{"compound": "PdNi", "system": "(11-20) film, about 8 Å thick, with Fe for the outermost Pd", "method": "DFT (PBEsol)", "work function φ [eV]": 4.26}
{"compound": "rhombohedral InAg₄", "space_group": "R3̄m", "system": "(101̄1) slab, 7.7 Å thin film", "method": "r2SCAN meta-GGA", "work function φ [eV]": 4.02}